DFT results

Task: estimate the r²SCAN+rVV10 result for the reaction HfCl4 → HfCl3* + Cl* at a full inhibitor layer of thiophene (bound by thiophene → C4H4S*; 2.5 per nm²), less one molecule per cell, on Ru (0001), bare (supercell area of 1.57 nm²) (remark: an unconfirmed saddle).
Answer: interatomic distance between the reacting hafnium and chlorine atoms at the transition state 4.41 angstrom, interatomic distance between the reacting hafnium and ruthenium atoms at the transition state 2.63 angstrom and interatomic distance between the reacting chlorine and ruthenium atoms at the transition state 2.41 angstrom

Task: estimate the r²SCAN+rVV10 result for the reaction HfCl4 → HfCl3* + Cl* at a full inhibitor layer of 1,3-dimethylimidazol-2-ylidene (bound by IMe → C5H7N2* + ½ H2; 3.4 per nm²), less one molecule per cell, on Cu (111), bare (supercell area of 1.48 nm²) (remark: the inhibitors move aside, over an unknown barrier).
Answer: interatomic distance between the reacting hafnium and chlorine atoms at the transition state 3.58 angstrom, interatomic distance between the reacting hafnium and copper atoms at the transition state 2.63 angstrom and interatomic distance between the reacting chlorine and copper atoms at the transition state 2.84 angstrom

Q: What does r²SCAN+rVV10 give for the reaction HfCpCl3 → Hf(C5H5)Cl2* + Cl* (HfCpCl3 = trichloro(cyclopentadienyl)hafnium) at a full inhibitor layer of acetic acid (bound by AcOH → C2H3O2* + ½ H2; 7.4 per nm²), less one molecule per cell, on W (110), bare (supercell area of 1.48 nm²) (remark: its electronic state is in doubt; the inhibitors move aside, over an unknown barrier)?
A: The interatomic distance between the reacting hafnium and chlorine atoms at the transition state is 3.46 angstrom and the interatomic distance between the reacting chlorine and tungsten atoms at the transition state is 2.45 angstrom.

Task: estimate the r²SCAN+rVV10 result for the reaction HfCl4 → HfCl3* + Cl* at a full inhibitor layer of acetic acid (bound by AcOH → C2H3O2* + ½ H2; 7.2 per nm²), less one molecule per cell, on Pt (111), bare (supercell area of 1.67 nm²) (remark: an inhibitor lifts off the surface, over an unknown barrier; includes a rearrangement of the surface; the inhibitors move aside, over an unknown barrier).
Answer: interatomic distance between the reacting hafnium and chlorine atoms at the transition state 2.91 angstrom and interatomic distance between the reacting chlorine and platinum atoms at the transition state 2.43 angstrom